* pristine Mo(110) compared to a-SiO2 with a surface OH density of 4.1 per nm², initial uptake of Mo(CO)6 after the inhibitor pyridine (100 Pa; a full layer wherever it stays), P_prec = 10 Pa: transition-state theory on r2SCAN+rVV10 (no better than guessing on published processes) (remark: this method missed its lab check on sticking probabilities; first steps on ideal surfaces, not a film's selectivity; one patch of a glass that a learned potential made; the slab has a lower form; this approach missed its lab check on selectivity; uptake on Mo(110) is rough) log10 of the uptake rate on Mo(110) over that on SiO2 (150 °C) -30.7, log10 of the uptake rate on Mo(110) over that on SiO2 (250 °C) -25.5, log10 of the uptake rate on Mo(110) over that on SiO2 (350 °C) -21.9